Computed values

Crystal	Symmetry	Case	Functional	Result
MgBe5S2Te4	P3m1	-1.5% [0001] uniaxial strain	r2SCAN+SOC	average volume per atom 21 A^3/atom
Ga3AlN2P2	P3m1	-0.75% [11-20] uniaxial strain	PET-OMat-S (machine-learned potential)	average volume per atom 16 A^3/atom
LaHBr2	R3m	-	rVV10	average volume per atom 26 A^3/atom
Au	I4/mmm	-	hybrid DFT (HSE06)	DOS near EF (about ±0.4 eV) 0.237 states/eV per atom
Sr2CuO2I	R-3m	-	hybrid DFT (HSE06)	calculated smallest direct gap 4.156 eV
tin telluride Sn2Te3	C2/m	-	rVV10	DOS near EF (about ±0.4 eV) 0.529 states/eV per atom
wurtzite BeSe	P63mc	+3% biaxial strain in the (11-20) plane, other dimensions held	PET-OMat-S (machine-learned potential)	E(ε) − E(0) 17.52 meV atom⁻¹; mean in-plane stress (negative in compression) 5.022 GPa
Fr2MnI2Cl4	I4/mmm	-	hybrid DFT (HSE06)	directionally averaged hole effective mass (harmonic mean) 0.544 m_e; max. atomic spin moment ms 3.734 μ_B
zirconium niobium arsenide ZrNbAs	I4/mmm	(001) biaxial strain, ε = +1.6%	DFT-PBEsol	lowest q = 0 optical phonon frequency ν_opt (minus sign if imaginary) 108.7 cm-1
SeOCl2	P21/m	-	DD-r2SCANH	calculated band gap 5.4 eV
Co3PdGeSi3	R3	-	DFT (r2SCAN)	average volume per atom 12 A^3/atom
Ca3La3AlGa2Si3	C2	-	PET-OMat-S (machine-learned potential)	average volume per atom 26 A^3/atom